Calculations on a neutral B-on-As antisite (site 2 of 6) in GaBAs2 in P3m1 (48-atom cell, from the pure elements) with PET-OMat-S (machine-learned potential) yield a ΔEf of 2.41 eV. Calculations on monoclinic Lu2V3O8 in C2/m, monoclinic with PBEsol yield a mean atomic volume of 11.4 Å3/atom. With r²SCAN+SOC, we obtain for a scandium substitutional on calcium (ScCa) in hexagonal Sr3Ca2Sb3 in P63/mcm, hexagonal (1-in-8 replacement) a density of states within about 0.4 eV of the Fermi energy of 0.407 states/eV per atom. With MS-PBEl, we obtain for a (101) thin film of Au2In (thickness of about 9 Å, with substitution of the outermost In by Bi) a work function φ of 3.90 eV.